DFT results

Electrons in WS2 (space group P-6m2) was studied in HSE06 + spin-orbit coupling, where its Seebeck coefficient at 300 K (doping 1e+18 per cm³) equals -569 μV/K, its Seebeck coefficient at 300 K (doping 1e+19 per cm³) equals -374 μV/K, its Seebeck coefficient at 300 K (doping 1e+20 per cm³) equals -202 μV/K and its Seebeck coefficient at 300 K (doping 1e+21 per cm³) equals -75 μV/K.

Within HSE06 + spin-orbit coupling, hole carriers in RbGeCl$_{3}$ (space group #11) is found to have a Seebeck coefficient at 300 K (doping 1e+18 per cm³) of 701 μV/K, a Seebeck coefficient at 300 K (doping 1e+19 per cm³) of 503 μV/K, a Seebeck coefficient at 300 K (doping 1e+20 per cm³) of 306 μV/K and a Seebeck coefficient at 300 K (doping 1e+21 per cm³) of 116 μV/K.

Hole carriers in Cs$_{2}$SiSe$_{4}$ (space group #12) was studied in HSE06 + spin-orbit coupling, where its Seebeck coefficient at 300 K (doping 1e+18 per cm³) equals 604 μV/K, its Seebeck coefficient at 300 K (doping 1e+19 per cm³) equals 406 μV/K, its Seebeck coefficient at 300 K (doping 1e+20 per cm³) equals 213 μV/K and its Seebeck coefficient at 300 K (doping 1e+21 per cm³) equals 35 μV/K.

Within r2SCAN + spin-orbit coupling, hole carriers in RbSmS$_{2}$ (space group #166) is found to have a Seebeck coefficient at 300 K (doping 1e+18 per cm³) of 507 μV/K, a Seebeck coefficient at 300 K (doping 1e+19 per cm³) of 314 μV/K, a Seebeck coefficient at 300 K (doping 1e+20 per cm³) of 157 μV/K and a Seebeck coefficient at 300 K (doping 1e+21 per cm³) of 54 μV/K.

Within r2SCAN + spin-orbit coupling, electron transport in beta-BiB$_{3}$O$_{6}$ (space group #14) (remark: The electrons are so heavy that they may hop rather than move in bands, which the calculation assumes) is found to have a Seebeck coefficient at 300 K (doping 1e+18 per cm³) of -754 μV/K, a Seebeck coefficient at 300 K (doping 1e+19 per cm³) of -555 μV/K, a Seebeck coefficient at 300 K (doping 1e+20 per cm³) of -357 μV/K and a Seebeck coefficient at 300 K (doping 1e+21 per cm³) of -156 μV/K.

Electron transport in GeF$_{3}$ (space group #225) was studied in r2SCAN + spin-orbit coupling, where its Seebeck coefficient at 300 K (doping 1e+18 per cm³) equals -530 μV/K, its Seebeck coefficient at 300 K (doping 1e+19 per cm³) equals -334 μV/K, its Seebeck coefficient at 300 K (doping 1e+20 per cm³) equals -152 μV/K and its Seebeck coefficient at 300 K (doping 1e+21 per cm³) equals -41 μV/K.

Within HSE06 + spin-orbit coupling, hole carriers in BeSnSb$_{2}$ (space group #122) is found to have a Seebeck coefficient at 300 K (doping 1e+18 per cm³) of 346 μV/K, a Seebeck coefficient at 300 K (doping 1e+19 per cm³) of 186 μV/K and a Seebeck coefficient at 300 K (doping 1e+20 per cm³) of 66 μV/K.

Holes in Sr3Al2O6 (space group I4/mmm) was studied in HSE06 + spin-orbit coupling, where its Seebeck coefficient at 300 K (doping 1e+18 per cm³) equals 550 μV/K, its Seebeck coefficient at 300 K (doping 1e+19 per cm³) equals 352 μV/K, its Seebeck coefficient at 300 K (doping 1e+20 per cm³) equals 161 μV/K and its Seebeck coefficient at 300 K (doping 1e+21 per cm³) equals 47 μV/K.

Electron transport in cubic HgTe (space group #216) was studied in HSE06 + spin-orbit coupling, where its Seebeck coefficient at 300 K (doping 1e+18 per cm³) equals -81 μV/K and its Seebeck coefficient at 300 K (doping 1e+19 per cm³) equals -45 μV/K.

Within r2SCAN + spin-orbit coupling, electron transport in BiS$_{2}$ (space group #12) (remark: The undoped crystal's own electrons and holes change the coefficient by 10 μV/K or more up to 10¹⁸ per cm³ at 900 K, and the second set's often at heavier doping and lower temperature too. Those values hang on the gap, and on giving electrons and holes the same relaxation time. r2SCAN usually makes a gap too narrow. HSE06 gives these bands a gap of 1.47 eV) is found to have a Seebeck coefficient at 300 K (doping 1e+18 per cm³) of -518 μV/K, a Seebeck coefficient at 300 K (doping 1e+19 per cm³) of -322 μV/K, a Seebeck coefficient at 300 K (doping 1e+20 per cm³) of -142 μV/K and a Seebeck coefficient at 300 K (doping 1e+21 per cm³) of -27 μV/K.

Within r2SCAN + spin-orbit coupling, hole carriers in InOBr (space group #59) is found to have a Seebeck coefficient at 300 K (doping 1e+18 per cm³) of 610 μV/K, a Seebeck coefficient at 300 K (doping 1e+19 per cm³) of 414 μV/K, a Seebeck coefficient at 300 K (doping 1e+20 per cm³) of 241 μV/K and a Seebeck coefficient at 300 K (doping 1e+21 per cm³) of 123 μV/K.

Electron transport in ordered Cd$_{0.8}$Zn$_{0.2}$O (space group #79) was studied in HSE06 + spin-orbit coupling, where its Seebeck coefficient at 300 K (doping 1e+18 per cm³) equals -272 μV/K, its Seebeck coefficient at 300 K (doping 1e+19 per cm³) equals -105 μV/K and its Seebeck coefficient at 300 K (doping 1e+20 per cm³) equals -27 μV/K.